{"compound": "VKBr2F2", "space_group": "P4/mmm, #123", "method": "r2SCAN+U+rVV10", "max. atomic moment [μB]": 1.53, "volume magnetization μ_0M [T]": 0.00, "E(lowest non-FM order) − E(FM) [meV per magnetic atom]": -2}
{"compound": "NaTi2Cl6", "space_group": "P-31m", "method": "rev-vdW-DF2", "remark": "the magnetic order is undecided", "max. atomic moment [μB]": 1.11, "volume magnetization μ_0M [T]": 0.17, "E(lowest non-FM order) − E(FM) [meV per magnetic atom]": 0.0}
{"compound": "Pb3Ni2O12P2", "space_group": "C2/m, #12", "method": "r2SCAN+U", "remark": "the magnetic order is undecided", "max. atomic moment [μB]": 0.86, "volume magnetization μ_0M [T]": 0.00, "absolute DOS spin polarization at E_F [%]": 42, "E(lowest non-FM order) − E(FM) [meV per magnetic atom]": 3}
{"compound": "NiMn2GeO6", "space_group": "R3", "method": "r2SCAN+rVV10", "max. atomic moment [μB]": 3.96, "volume magnetization μ_0M [T]": 0.48, "E(lowest non-FM order) − E(FM) [meV per magnetic atom]": -57}
{"compound": "CuSrF4", "space_group": "I4/mcm, #140", "method": "r2SCAN+rVV10", "max. atomic moment [μB]": 0.76, "volume magnetization μ_0M [T]": 0.00, "E(lowest non-FM order) − E(FM) [meV per magnetic atom]": -1}
{"compound": "Na2MnH2O", "space_group": "Cc", "method": "r²SCAN", "max. atomic moment [μB]": 3.51, "volume magnetization μ_0M [T]": 0.00, "E(lowest non-FM order) − E(FM) [meV per magnetic atom]": -234.1}
{"compound": "LiCrMoF6", "space_group": "C2/c", "method": "GGA-PBE", "max. atomic moment [μB]": 3.07, "volume magnetization μ_0M [T]": 0.10, "E(lowest non-FM order) − E(FM) [meV per magnetic atom]": -10.4}
{"compound": "PtCoBa2O6", "space_group": "Amm2, #38", "method": "r2SCAN+U", "remark": "the magnetic order is undecided", "max. atomic moment [μB]": 2.91, "volume magnetization μ_0M [T]": 0.42, "absolute DOS spin polarization at E_F [%]": 86, "E(lowest non-FM order) − E(FM) [meV per magnetic atom]": 1}
{"compound": "PtMn2Ti", "space_group": "F-43m, #216", "method": "GGA-PBE", "max. atomic moment [μB]": 3.32, "volume magnetization μ_0M [T]": 0.82, "absolute DOS spin polarization at E_F [%]": 76, "E(lowest non-FM order) − E(FM) [meV per magnetic atom]": 6}
{"compound": "MnAgCs2Cl6", "space_group": "Fm-3m, #225", "method": "r2SCAN+rVV10", "max. atomic moment [μB]": 3.92, "volume magnetization μ_0M [T]": 0.18, "absolute DOS spin polarization at E_F [%]": 100, "E(lowest non-FM order) − E(FM) [meV per magnetic atom]": 68}
{"compound": "MnBr2", "space_group": "P-31m", "method": "r2SCAN+U+rVV10", "max. atomic moment [μB]": 4.54, "volume magnetization μ_0M [T]": 0.25, "E(lowest non-FM order) − E(FM) [meV per magnetic atom]": -30, "measured": "MnBr2 (CdI2 type, P-3m1): ordered moment = 5 μB (for Mn)"}
{"compound": "FeLiS2", "space_group": "P1, #1", "method": "r2SCAN+rVV10", "max. atomic moment [μB]": 3.54, "volume magnetization μ_0M [T]": 0.00, "E(lowest non-FM order) − E(FM) [meV per magnetic atom]": -348}
{"compound": "Y2LaH4", "space_group": "R-3m, #166", "method": "r²SCAN", "max. atomic moment [μB]": 0.11, "volume magnetization μ_0M [T]": 0.06, "absolute DOS spin polarization at E_F [%]": 8, "E(lowest non-FM order) − E(FM) [meV per magnetic atom]": 50}
{"compound": "IrPt2CoO6", "space_group": "Imma, #74", "method": "r2SCAN+U", "max. atomic moment [μB]": 2.63, "volume magnetization μ_0M [T]": 0.25, "absolute DOS spin polarization at E_F [%]": 70, "E(lowest non-FM order) − E(FM) [meV per magnetic atom]": 53.3}
{"compound": "Fe4ScYB4", "space_group": "P4/mmm, #123", "method": "r²SCAN", "max. atomic moment [μB]": 1.85, "volume magnetization μ_0M [T]": 0.00, "absolute DOS spin polarization at E_F [%]": 0.0, "E(lowest non-FM order) − E(FM) [meV per magnetic atom]": -6}
{"compound": "Zn2CrBa2As2O2", "space_group": "I4/mmm, #139", "method": "r²SCAN", "max. atomic moment [μB]": 2.96, "volume magnetization μ_0M [T]": 0.00, "E(lowest non-FM order) − E(FM) [meV per magnetic atom]": -100.3}
{"compound": "Rb2Mo2OBr6", "space_group": "I4/mmm", "method": "r2SCAN+U+rVV10", "max. atomic moment [μB]": 1.34, "volume magnetization μ_0M [T]": 0.00}
{"compound": "CsEuCl3", "space_group": "Pm-3m", "method": "GGA-PBE", "max. atomic moment [μB]": 6.82, "volume magnetization μ_0M [T]": 0.45, "E(lowest non-FM order) − E(FM) [meV per magnetic atom]": 2}
{"compound": "Fe2TbH2", "space_group": "I-4, #82", "method": "GGA-PBE", "remark": "4f moments left out", "max. atomic moment [μB]": 1.63, "volume magnetization μ_0M [T]": 0.70, "absolute DOS spin polarization at E_F [%]": 53, "E(lowest non-FM order) − E(FM) [meV per magnetic atom]": 91}
{"compound": "NbMnAs", "space_group": "P4/nmm", "method": "r²SCAN", "max. atomic moment [μB]": 2.45, "volume magnetization μ_0M [T]": 0.58, "absolute DOS spin polarization at E_F [%]": 1, "E(lowest non-FM order) − E(FM) [meV per magnetic atom]": 4.7}
{"compound": "USi (uranium monosilicide)", "space_group": "Pnma, #62", "method": "r²SCAN", "max. atomic moment [μB]": 1.05, "volume magnetization μ_0M [T]": 0.00, "absolute DOS spin polarization at E_F [%]": 0.0, "E(lowest non-FM order) − E(FM) [meV per magnetic atom]": -21}
{"compound": "TiMn2O6", "space_group": "P1, #1", "method": "r2SCAN+rVV10", "max. atomic moment [μB]": 2.45, "volume magnetization μ_0M [T]": 0.40, "E(lowest non-FM order) − E(FM) [meV per magnetic atom]": -18}
{"compound": "Mg(O2)2", "space_group": "P42212", "method": "r²SCAN", "max. atomic moment [μB]": 0.32, "volume magnetization μ_0M [T]": 0.00, "E(lowest non-FM order) − E(FM) [meV per magnetic atom]": -4}
{"compound": "NiCuTl2F6", "space_group": "P4/mbm, #127", "method": "r2SCAN+rVV10", "max. atomic moment [μB]": 1.68, "volume magnetization μ_0M [T]": 0.00, "E(lowest non-FM order) − E(FM) [meV per magnetic atom]": -64}
{"compound": "Mn2RbNTe", "space_group": "I4mm, #107", "method": "r²SCAN", "max. atomic moment [μB]": 3.54, "volume magnetization μ_0M [T]": 0.00, "E(lowest non-FM order) − E(FM) [meV per magnetic atom]": -448}
{"compound": "TaNiSr2O6", "space_group": "I4/m, #87", "method": "r2SCAN+U", "remark": "the magnetic order is undecided", "max. atomic moment [μB]": 1.24, "volume magnetization μ_0M [T]": 0.10, "absolute DOS spin polarization at E_F [%]": 100, "E(lowest non-FM order) − E(FM) [meV per magnetic atom]": 0.0}
{"compound": "Co4NiLi3O8", "space_group": "R-3m, #166", "method": "r²SCAN", "remark": "the magnetic order is undecided", "max. atomic moment [μB]": 2.51, "volume magnetization μ_0M [T]": 0.00}
{"compound": "AuIr2Mn3", "space_group": "P4/mmm, #123", "method": "r²SCAN", "max. atomic moment [μB]": 3.82, "volume magnetization μ_0M [T]": 0.00, "absolute DOS spin polarization at E_F [%]": 0.0, "E(lowest non-FM order) − E(FM) [meV per magnetic atom]": -216.8}
{"compound": "VRbP2S7", "space_group": "C2, #5", "method": "r2SCAN+rVV10", "max. atomic moment [μB]": 1.69, "volume magnetization μ_0M [T]": 0.00, "E(lowest non-FM order) − E(FM) [meV per magnetic atom]": -3}
{"compound": "SrFeAlO4", "space_group": "C2/m", "method": "r2SCAN+U+rVV10", "max. atomic moment [μB]": 3.90, "volume magnetization μ_0M [T]": 0.00, "E(lowest non-FM order) − E(FM) [meV per magnetic atom]": -69}
{"compound": "IrSr2LiO6", "space_group": "I4/m, #87", "method": "r²SCAN", "max. atomic moment [μB]": 0.76, "volume magnetization μ_0M [T]": 0.19, "absolute DOS spin polarization at E_F [%]": 98, "E(lowest non-FM order) − E(FM) [meV per magnetic atom]": 3}
{"compound": "ThLa2O3I3", "space_group": "C2/m, #12", "method": "r2SCAN+rVV10", "max. atomic moment [μB]": 0.13, "volume magnetization μ_0M [T]": 0.03, "absolute DOS spin polarization at E_F [%]": 65, "E(lowest non-FM order) − E(FM) [meV per magnetic atom]": 11}